* amorphous SiO2 with a surface OH density of 4.1 nm⁻², band of the symmetric N-C stretch of CH3 bonded to N (mixed with the rock of CH3 bonded to N; Si-N stretch of N bonded to two C and Si; the higher in wavenumber of 2 such; one mode per cell) at the reacting site after the step O-H* + SiMe2(NMe2)2 → O-SiMe(NMe2)2* + CH4, supercell cross-section 1.5 nm²: rev-vdW-DF2 (remark: such values missed their lab check in r2SCAN+rVV10; one small patch, and a learned potential made the glass; the product may have lower forms) harm. freq. 1001 cm⁻¹